Calculated properties

DD-PBE0 on HSE06 geometries gives a Nb_Hf-S_O pair in monoclinic HfO2 in P21/c, #14 (charge 0, spin 1/2, on the O site with 3 Hf at a mean 2.08 Å, about C1 symmetry, nucleus: Nb with 6 O at 2.09 to 2.23 Å and 1 S at 2.31 Å, part of the defect and with the most spin) (remark: transition-metal guests' couplings missed their lab check; the orbital term is left out, and may be large) an anisotropic hyperfine constant b of ⁹³Nb (A∥ = a + 2b) of -90.4 MHz.